- orthorhombic Pt<sub>2</sub>B (platinum boride) (Fddd, No. 70), neutral interstitial platinum, 24-atom host supercell, B-rich regime: LAK (remark: doubtful: it includes the strain energy of another functional's geometry) formation energy E<sub>f</sub> 3.54 eV
- tetragonal intermetallic HfGaAl<sub>2</sub> (I4/mmm, No. 139), neutral antisite gallium on the aluminum sublattice, supercell size: 36 atoms, reference: pure elements: r2SCAN meta-GGA formation energy E<sub>f</sub> 0.03 eV
- orthorhombic ZnGa<sub>2</sub>O<sub>4</sub> (zinc gallium oxide) (Imma, No. 74), neutral antisite gallium on the zinc sublattice, supercell size: 28 atoms, reference: pure elements: r2SCAN meta-GGA formation energy E<sub>f</sub> 0.68 eV
- tetragonal Cs<sub>2</sub>Cd<sub>2</sub>AsBi (P4mm, No. 99), neutral arsenic vacancy defect, supercell size: 24 atoms, reference: pure elements: r2SCAN meta-GGA formation energy E<sub>f</sub> 2.34 eV
- tetragonal CaZn<sub>2</sub>AlSi (calcium zinc aluminum silicide) (I-4m2, No. 119), neutral antisite zinc on the silicon sublattice, supercell size: 25 atoms, reference: pure elements: HSE06 hybrid DFT (remark: doubtful: it includes the strain energy of another functional's geometry) formation energy E<sub>f</sub> -0.09 eV
- ZrTi2VS8 (P-1), neutral Ti vacancy (site 1 of 2), 36-atom cell, from the pure elements: HSE06 hybrid DFT (remark: doubtful: it includes the strain energy of another functional's geometry) formation energy E<sub>f</sub> 7.80 eV
- tetragonal intermetallic La<sub>2</sub>Pd<sub>4</sub>Zn<sub>3</sub>In (P-4m2, No. 115), neutral antisite lanthanum on the palladium sublattice (site 1 of 3), supercell size: 30 atoms, reference: pure elements: r2SCAN+SOC (remark: doubtful: it includes the strain energy of another functional's geometry) formation energy E<sub>f</sub> 2.07 eV
- monoclinic ordered La<sub>2</sub>Br<sub>2.5</sub>Cl<sub>0.5</sub> (C2/m, No. 12), neutral lanthanum vacancy defect (next to 4 Br and 2 Cl), supercell size: 30 atoms, reference: pure elements: r2SCAN+SOC (remark: doubtful: it includes the strain energy of another functional's geometry) formation energy E<sub>f</sub> 0.18 eV